Q: What does PBE give for NbVAg2O6 (No. 146)?
A: The theoretical band gap is 1.60 eV.